## Al on Cu's site in amorphous Cu50Zr50, mean over sites
RPBE on r2SCAN geometries results
remark: not checked against measurements; a learned potential made the glass; some hops end in hardly any well; only 1 site gave a value; sites were chosen for an easy hop of the host's atom
barrier to hop into a neighbouring Cu vacancy: 0.19 eV